Simulation summary

crystal	symmetry	theory	energy of formation [eV per atom]
TlCuHfSe3	No. 63	r²SCAN	-1.00
LuNbN2	No. 194	r²SCAN+rVV10	-1.83